DFT results

Within r2SCAN meta-GGA, AlGa₇Sb₈ in F4̄3m is found to have a shear elastic modulus of 34 GPa and a Young's modulus of elasticity of 85 GPa. Within r²SCAN+U, CoHF₃ in P2₁/c is found to have a shear elastic modulus of 21 GPa and a Young's modulus of elasticity of 55 GPa. MgHg3Se4 in P-43m was studied in r²SCAN+rVV10, where its shear elastic modulus equals 13 GPa and its Young's modulus of elasticity equals 37 GPa. Ca₂P₂Se₆ in P2₁/c was studied in r²SCAN+rVV10, where its shear elastic modulus equals 20 GPa and its Young's modulus of elasticity equals 50 GPa. Cd₂HgTe₂Se in Cm was studied in r²SCAN+rVV10, where its shear elastic modulus equals 14 GPa and its Young's modulus of elasticity equals 37 GPa. In₂Co₂GeO₈ in C2/m was studied in r2SCAN meta-GGA, where its shear elastic modulus equals 72 GPa and its Young's modulus of elasticity equals 192 GPa. PbTi₄C₃ in P6₃/mmc was studied in r2SCAN meta-GGA, where its shear elastic modulus equals 122 GPa and its Young's modulus of elasticity equals 296 GPa. Within r2SCAN meta-GGA, PdO₂ in Pnnm is found to have a shear elastic modulus of 93 GPa and a Young's modulus of elasticity of 243 GPa.